TlCaSeBr [R3m] / r²SCAN+rVV10 / exfoliation energy: 21.3 meV Å⁻² / energy per atom required to isolate a layer from the bulk: 82 meV/atom / E_exf (unrelaxed layer): 26.5 meV Å⁻² / interlayer binding energy for an energetically more favourable stacking: 21.7 meV Å⁻²
orthorhombic V12CoAl3(001) slab [#47], a half layer of V termination above V2Al and V / r2SCAN / work function φ: 3.9 eV